{"compound": "AgVO3 (silver metavanadate)", "space_group": "P21/m", "method": "r2SCAN", "DOS effective mass md* of the conduction band [m_0]": 5.0, "CB effective density of states at 300 K [per cm³]": 2.8e+20, "E_CB2 − E_CB1 [eV]": 0.00, "mh [m_0]": 2.4, "mdh* [m_0]": 5.6, "effective density of states at the valence band edge at 300 K [per cm³]": 3.3e+20}